Simulation summary

According to transition-state theory on rev-vdW-DF2//r²SCAN+rVV10, WCl5 adsorbed on a full inhibitor layer of bis(dimethylamino)dimethylsilane (bound by SiMe2(NMe2)2 + H* → SiC4H12N* + C2H7N; 1.8 per nm²), less one molecule per cell, on amorphous Al2O3 with 7.2×10¹⁴ OH/cm² (1.11 nm² cell, gas at 10 Pa) (remark: not checked against measurements; one patch of a glass that a learned potential made; the slab has a lower form; with estimated vibrations) has a log10 of the equilibrium fractional coverage by the intact molecule, ignoring reactions (400 °C) of -2.8.
According to transition-state theory on r²SCAN+rVV10, (cyclopentadienyl)tris(dimethylamido)hafnium adsorbed on a full inhibitor layer of CF3COOH (bound by CF3COOH + NH2* → C2O2F3* + NH3; 3.4 per nm²) on amorphous Si3N4 with 4.3 NH2 and 4.3 NH per nm² (1.16 nm² cell, gas at 10 Pa) (remark: not checked against measurements; one patch of a glass that a learned potential made; the slab has a lower form; with estimated vibrations) has a log10 of the equilibrium fractional coverage by the intact molecule, ignoring reactions (250 °C) of -8.0.
According to transition-state theory on r²SCAN+rVV10, tetrakis(tert-butoxo)hafnium adsorbed on Cu2O(100) model of the Cu native oxide, with 5.6 bridging OH sites per nm² (1.43 nm² cell, gas at 10 Pa) (remark: not checked against measurements; crowded by its periodic images; includes a rearrangement of the surface) has a log10 of the equilibrium fractional coverage by the intact molecule, ignoring reactions (250 °C) of -5.8.
According to transition-state theory on r²SCAN+rVV10, tetrakis(ethylmethylamido)hafnium adsorbed on a full inhibitor layer of (dimethylamino)trimethylsilane (bound by SiMe3(NMe2) → SiC5H14N* + ½ H2; 2.0 per nm²) on pristine W(110) (1.48 nm² cell, gas at 10 Pa) (remark: not checked against measurements; with estimated vibrations) has a log10 of the equilibrium fractional coverage by the intact molecule, ignoring reactions (250 °C) of -9.9.
According to transition-state theory on HSE06-D3(BJ)//r²SCAN+rVV10, tetrakis(dimethylamido)zirconium adsorbed on amorphous SiO2 with 4.1×10¹⁴ OH/cm² (1.45 nm² cell, gas at 10 Pa) (remark: not checked against measurements; one patch of a glass that a learned potential made; the slab has a lower form) has a log10 of the equilibrium fractional coverage by the intact molecule, ignoring reactions (250 °C) of -4.2.
At the transition-state theory on rev-vdW-DF2//r²SCAN+rVV10 level, Mo(CO)6 adsorbed on a full inhibitor layer of C6H6 (bound by C6H6 → C6H5* + ½ H2; 2.6 per nm²) on pristine Mo(110) (1.54 nm² cell, gas at 10 Pa) (remark: not checked against measurements; it binds more strongly between the inhibitors; with estimated vibrations) shows a log10 of the equilibrium fractional coverage by the intact molecule, ignoring reactions (250 °C) of -9.1.
According to transition-state theory on rev-vdW-DF2//r²SCAN+rVV10, (cyclopentadienyl)tris(dimethylamido)hafnium adsorbed on a full inhibitor layer of benzenethiol (bound by PhSH → C6H5S* + ½ H2; 5.4 per nm²), less one molecule per cell, on bare Cu(111) (1.48 nm² cell, gas at 10 Pa) (remark: not checked against measurements; with estimated vibrations) has a log10 of the equilibrium fractional coverage by the intact molecule, ignoring reactions (250 °C) of -10.5.
According to transition-state theory on HSE06-D3(BJ)//r²SCAN+rVV10, tricarbonyl(trimethylenemethane)ruthenium adsorbed on a full inhibitor layer of aniline (bound by aniline + OH* → C6H6N* + H2O; 2.7 per nm²) on amorphous TiO2 with 4.1 OH per nm² (1.46 nm² cell, gas at 10 Pa) (remark: not checked against measurements; one patch of a glass that a learned potential made; with estimated vibrations) has a log10 of the equilibrium fractional coverage by the intact molecule, ignoring reactions (250 °C) of -5.1.
At the transition-state theory on rev-vdW-DF2//r²SCAN+rVV10 level, (ethylcyclopentadienyl)(pyrrolyl)ruthenium adsorbed on a full inhibitor layer of aniline (bound by aniline → C6H6N* + ½ H2; 1.9 per nm²), less one molecule per cell, on pristine Ru(0001) (1.57 nm² cell, gas at 10 Pa) (remark: not checked against measurements; with estimated vibrations) shows a log10 of the equilibrium fractional coverage by the intact molecule, ignoring reactions (250 °C) of 0.0.
According to transition-state theory on ωB97M-V//r²SCAN+rVV10, dichlorobis(cyclopentadienyl)hafnium adsorbed on hydroxylated monoclinic ZrO2 (-111) surface with a bridging OH density of 4.5 nm⁻² (1.33 nm² cell, gas at 10 Pa) (remark: not checked against measurements; includes a rearrangement of the surface) has a log10 of the equilibrium fractional coverage by the intact molecule, ignoring reactions (250 °C) of 0.0.
According to transition-state theory on rev-vdW-DF2//r²SCAN+rVV10, bis(ethylbenzene)molybdenum adsorbed on a full inhibitor layer of bis(dimethylamino)dimethylsilane (bound by SiMe2(NMe2)2 → SiC4H12N* + C2H6N*; 1.1 per nm²), less one molecule per cell, on clean (100) surface of TiN (1.78 nm² cell, gas at 10 Pa) (remark: not checked against measurements; a structure isn't fully relaxed; with estimated vibrations) has a log10 of the equilibrium fractional coverage by the intact molecule, ignoring reactions (250 °C) of -7.8.
At the transition-state theory on r²SCAN+rVV10 level, H2O adsorbed on a full inhibitor layer of hexanethiol (bound by HexSH + OH* → C6H13S* + H2O; 4.2 per nm²) on amorphous HfO2 with 6.7 OH per nm² (1.19 nm² cell, gas at 10 Pa) (remark: this method missed its lab check on layers' densities and losses; one patch of a glass that a learned potential made) shows a log10 of the equilibrium fractional coverage by the intact molecule, ignoring reactions (250 °C) of -5.1.
According to transition-state theory on optB88-vdW//r²SCAN+rVV10, dicarbonyl(methylcyclopentadienyl)(nitrosyl)molybdenum adsorbed on AlN(0001) with θ(NH2) = 0.75 and θ(NH3) = 0.25 per top-layer Al atom (1.00 nm² cell, gas at 10 Pa) (remark: not checked against measurements; the polar slab has an unscreened field) has a log10 of the equilibrium fractional coverage by the intact molecule, ignoring reactions (250 °C) of -6.7.
According to transition-state theory on rev-vdW-DF2//r²SCAN+rVV10, GeH4 adsorbed on amorphous Si2N2O with 1.7 NH2, 3.4 OH and 3.4 NH per nm² (1.18 nm² cell, gas at 10 Pa) (remark: not checked against measurements; one patch of a glass that a learned potential made; the slab has a lower form) has a log10 of the equilibrium fractional coverage by the intact molecule, ignoring reactions (250 °C) of -8.6.
According to transition-state theory on optB88-vdW//r²SCAN+rVV10, tricarbonyl(trimethylenemethane)ruthenium adsorbed on a full inhibitor layer of aniline (bound by aniline → C6H6N* + ½ H2; 2.0 per nm²), less one molecule per cell, on bare Co(0001) (1.47 nm² cell, gas at 10 Pa) (remark: not checked against measurements; with estimated vibrations) has a log10 of the equilibrium fractional coverage by the intact molecule, ignoring reactions (250 °C) of -7.7.
According to transition-state theory on r²SCAN+rVV10, MoO2Cl2 adsorbed on a full inhibitor layer of bis(dimethylamino)dimethylsilane (bound by SiMe2(NMe2)2 + H* → SiC4H12N* + C2H7N; 3.1 per nm²), less one molecule per cell, on amorphous Ta2O5 with 4.7×10¹⁴ OH/cm² (1.27 nm² cell, gas at 10 Pa) (remark: not checked against measurements; a better pose may have been missed; one patch of a glass that a learned potential made; the slab has a lower form; with estimated vibrations) has a log10 of the equilibrium fractional coverage by the intact molecule, ignoring reactions (400 °C) of -9.9.